GFN1-xTB (tight binding) predicts that Ga4AlP2As3 (R3m) (biaxially strained by +0.5% in the (0001) plane) has an energy difference ΔE with respect to the unstrained lattice of 0.484 meV/atom and an average of the two in-plane principal stresses (tension taken as positive) of 0.652 GPa. r²SCAN gives Ta2O5 (Cmmm) (+2.25% (001) biaxial strain, out-of-plane dimension fixed) an energy difference ΔE with respect to the unstrained lattice of 24.85 meV/atom and an average of the two in-plane principal stresses (tension taken as positive) of 12.09 GPa. PBEsol predicts that GaNbO4 (C2/m) (+1.5% (010) biaxial strain, out-of-plane dimension fixed) has an energy difference ΔE with respect to the unstrained lattice of 6.277 meV/atom and an average of the two in-plane principal stresses (tension taken as positive) of 5.618 GPa. PBE gives In2GeSiO7 (Cm) (+1.5% biaxial strain in the (100) plane) an energy difference ΔE with respect to the unstrained lattice of 3.348 meV/atom and an average of the two in-plane principal stresses (tension taken as positive) of 2.712 GPa.